DFT results

* Cr2As (100) surface (P4/nmm), 8.7 Å film: DFT (PBEsol) (remark: doubtful) mean distance to the closest neighbouring atom 2.400 angstrom, height difference between the highest and lowest nuclei in the film 7.378 angstrom, minimum distance between any two atoms 2.375 angstrom
* Ni5Si (10-10) surface (P-62m), 14.7 Å film: r2SCAN meta-GGA mean distance to the closest neighbouring atom 2.402 angstrom, height difference between the highest and lowest nuclei in the film 13.32 angstrom, minimum distance between any two atoms 2.352 angstrom
* Zr3C (R-3m), (11-20) surface, 9.7 Å film: r2SCAN meta-GGA mean distance to the closest neighbouring atom 2.432 angstrom, height difference between the highest and lowest nuclei in the film 8.145 angstrom, minimum distance between any two atoms 2.131 angstrom
* V2IrC (11-20) surface (P6_3/mmc), 5.6 Å film: r2SCAN meta-GGA mean distance to the closest neighbouring atom 2.106 angstrom, height difference between the highest and lowest nuclei in the film 4.539 angstrom, minimum distance between any two atoms 1.963 angstrom